DFT results

L12 Al$_3$Sc Σ5 (210)[001] symmetric tilt boundary with P replacing Sc, 0.89 solute atoms per nm² by PBEsol + Landauer transport (remark: the same calculation in r2SCAN missed its lab check on pure metals' clean boundaries; may not be converged) => impurity-induced excess boundary resistance (resistance × area) 0.4 fΩ m², specific resistance (resistance × area) 1.88 fΩ m², ⟨R⟩, average electron reflection probability 52.1 %, specific Landauer conductance (per unit area) 0.2770 ×10¹⁵ S/m²
C interstitial solute at the 64° (8 -9 1 12)/(3 2 -5 -18) asymmetric GB in hcp-Ru, site ranked 21 of 106 from the most stable by a learned potential, 0.8 solute atoms per nm² by PBEsol + Landauer transport (remark: the same calculation in r2SCAN missed its lab check on pure metals' clean boundaries) => impurity-induced excess boundary resistance (resistance × area) -0.001 fΩ m², specific resistance (resistance × area) 0.690 fΩ m², mean electron reflectivity seen from the (8 -9 1 12) grain 53.3 %, mean electron reflectivity seen from the (3 2 -5 -18) grain 55.2 %, specific Landauer conductance (per unit area) 0.7858 ×10¹⁵ S/m²
(131) twin boundary in C54 TiSi$_2$ decorated with H interstitials, 2.74 solute atoms per nm², with a the shortest axis and c the longest by r2SCAN + Landauer transport (remark: this method missed its lab check on pure metals' clean boundaries; may not be converged) => impurity-induced excess boundary resistance (resistance × area) 0.060 fΩ m², specific resistance (resistance × area) 2.00 fΩ m², ⟨R⟩, average electron reflection probability 55.5 %, specific Landauer conductance (per unit area) 0.2777 ×10¹⁵ S/m²
NiAl (CsCl structure) Σ3 (111)[1-10] STGB containing Cl substituted for Ni, 3.52 solute atoms per nm² by LAK + Landauer transport (remark: the same calculation in r2SCAN missed its lab check on pure metals' clean boundaries; the solute changed the boundary's structure; may not be converged) => impurity-induced excess boundary resistance (resistance × area) 1.45 fΩ m², specific resistance (resistance × area) 2.16 fΩ m², ⟨R⟩, average electron reflection probability 70.0 %, specific Landauer conductance (per unit area) 0.3237 ×10¹⁵ S/m²
oxygen interstitial at the 40.5° asymmetric Σ23 grain boundary (5 -14 3)/(-5 -13 6) in body-centered cubic molybdenum, site ranked 54 of 86 from the most stable by a learned potential, 0.66 solute atoms per nm² by r2SCAN + Landauer transport (remark: this method missed its lab check on pure metals' clean boundaries) => impurity-induced excess boundary resistance (resistance × area) 0.079 fΩ m², specific resistance (resistance × area) 1.01 fΩ m², mean electron reflectivity seen from the (5 -14 3) grain 55.4 %, mean electron reflectivity seen from the (-5 -13 6) grain 54.7 %, specific Landauer conductance (per unit area) 0.5472 ×10¹⁵ S/m²
C segregated to the Σ75 (3 -4 0)/(2 -11 10) asymmetric grain boundary (52.2°) in fcc Ir, lowest arrangement found, 5.41 solute atoms per nm² by r2SCAN + Landauer transport (remark: this method missed its lab check on pure metals' clean boundaries; the solute changed the boundary's structure) => impurity-induced excess boundary resistance (resistance × area) 0.122 fΩ m², specific resistance (resistance × area) 0.708 fΩ m², mean electron reflectivity seen from the (3 -4 0) grain 59.2 %, mean electron reflectivity seen from the (2 -11 10) grain 58.6 %, specific Landauer conductance (per unit area) 0.8317 ×10¹⁵ S/m²
Mn at the Σ11 (332)[1-10] symmetric tilt grain boundary in fcc Cu, substituting for Cu, 3.34 solute atoms per nm² by PBEsol + Landauer transport (remark: the same calculation in r2SCAN missed its lab check on pure metals' clean boundaries; the functionals differ widely on the added resistance; what a magnetic solute adds depends strongly on the functional; may not be converged) => impurity-induced excess boundary resistance (resistance × area) 0.095 fΩ m², specific resistance (resistance × area) 0.276 fΩ m², ⟨R⟩, average electron reflection probability 23.7 %, specific Landauer conductance (per unit area) 0.8569 ×10¹⁵ S/m²
interstitial N at the Σ3 (111)[1-10] symmetric tilt grain boundary in CsCl-type RuAl, 1.62 solute atoms per nm² by r2SCAN + Landauer transport (remark: this method missed its lab check on pure metals' clean boundaries; the solute hardly binds there; the solute's site lies off the boundary plane; may not be converged) => impurity-induced excess boundary resistance (resistance × area) -0.18 fΩ m², specific resistance (resistance × area) 1.33 fΩ m², ⟨R⟩, average electron reflection probability 64.8 %, specific Landauer conductance (per unit area) 0.4885 ×10¹⁵ S/m²